Task: estimate the LDA on PBEsol geometries result for randomly placed Cl atoms on Ir sites in Ir (Fm-3m) (2.9 per 100 lattice sites).
Answer: density of states at the Fermi level 0.90 states/(eV atom)

Task: estimate the harmonic transition-state theory on optB88-vdW//rev-vdW-DF2 result for the reaction Si2H6* → 2 SiH3* on Si-terminated tetragonal MoSi2(112) precovered with 3.6 (Cp) per nm² (slab area 1.65 × 10⁻¹⁴ cm² per cell) (remark: the same calculation in rev-vdW-DF2 missed its lab check on clean surfaces' barriers; the layer rearranges into a higher form than its reference, and a lower one may exist; the barrier may be too high, as the path starts above the reactants' lowest state; the search may have missed a lower arrangement of the layer).
Answer: lg(k_rev/s⁻¹) at 300 °C, site-normalised, unit coverages -0.6

Q: What does r2SCAN ΔSCF on r2SCAN+rVV10 geometries give for an O atom (bonded to C and Hf, and to Mo of the surface; one of 3 alike) of intact adsorbed Hf(OiPr)4 on bare Mo(110) (coverage 0.65 per nm²) (remark: not checked against measurements)?
A: The core-level O 1s binding-energy shift (relative to O bonded to C and Hf in gaseous Hf(OiPr)4, after adding the adsorbate-free surface's work function) is -0.42 eV, the initial-state part of the O 1s shift (relative to O bonded to C and Hf in gaseous Hf(OiPr)4, after adding the adsorbate-free surface's work function) is 1.93 eV and the final-state (screening) part of the O 1s shift (relative to O bonded to C and Hf in gaseous Hf(OiPr)4, after adding the adsorbate-free surface's work function) is -2.35 eV.

Task: estimate the r2SCAN+rVV10 result for the reaction Si-C + HCl → Si-Cl + H-C of one molecule with one Si-C bond in non-crystalline SiC hydrogenated to 42 at.% H (cell formula Si₄₀C₄₄H₆₀) (for the bond with the lowest-lying transition state identified) (remark: barely checked against measurements; the glass is a bond-switching model; probably about 0.2 eV too low, to judge by coupled cluster on molecules; the molecule may have easier ways to react).
Answer: energy barrier relative to the most stable pre-reaction complex at the bond 0.66 eV